compound  space group  system  functional  remark  result
Ag12Sn3Sb  Fmm2  -  PET-OMat-S (machine-learned potential)  -  bulk modulus 74 GPa
VW$_{5}$Mo$_{6}$  #71  neutral Mo-site vacancy (next to 1 V and 7 W), supercell size: 24 atoms, reference: pure elements  r2SCAN+SOC  doubtful: it includes the strain energy of another functional's geometry  ΔE$_{f}$ 3.8 eV
KTiS2  R3m  (11-20) surface, 7.1 Å film  TM  -  ionization potential (IP) 2.1 eV
Sc$_{3}$MnS$_{6}$  #146  Y on the Sc site (site 1 of 3), 1 out of 9  MACE-MPA-0 (machine-learned potential)  -  energy of substitution -0.3 eV
Li$_{2}$ZrO$_{3}$  #65  (0 1 0) slab, d$_{slab}$ = 4.7 Å  HSE12s  -  electron affinity χ 1.5 eV
HfRhGe  #189  (10$\bar{1}$0) slab, d$_{slab}$ = 17.0 Å  DFT (r2SCAN)  -  mean distance to the closest neighbouring atom 2.594 angstrom; geometric slab thickness excluding atomic radii 15.73 angstrom; closest atom–atom distance 2.473 angstrom
KClF2  R-3m  (11-20) surface, 10.8 Å film  DFT-PBEsol  -  electron affinity χ 3.2 eV
KHBr2  I4/mcm  -  WC  -  shear modulus (VRH average) 7.54 GPa; Hill Young's modulus E$_{H}$ 19.09 GPa; c$_{11}$ 27.45 GPa; c$_{12}$ 14.37 GPa; c$_{13}$ 6.89 GPa; c$_{33}$ 17.43 GPa
RuCoAl  #63  (0 0 1) slab, d$_{slab}$ = 10.6 Å  DFT (LDA)  -  computed energy gap 0.0 eV
ordered PbS$_{0.25}$Se$_{0.25}$Te$_{0.5}$  #6  neutral S antisite on the Se site, 32-atom supercell  hybrid DFT (HSE06)  -  computed largest energy gap near the Fermi level 0.681 eV; computed occupied-unoccupied gap 0.681 eV
HfSn$_{3}$O$_{8}$  #8  -  GW (G0W0@HSE06)  -  computed largest energy gap near the Fermi level 4.884 eV; computed occupied-unoccupied gap 4.884 eV
Ba$_{3}$Pd$_{3}$Cu  -  slab model of the (001) surface, thickness ≈ 15 Å, indices referred to the ordered cell, Au substituted for the outermost Pd  vdW-DF-cx  -  near-Fermi-level density of states (DOS, window half-width ≈ 0.2 eV) 0.575 states/eV per atom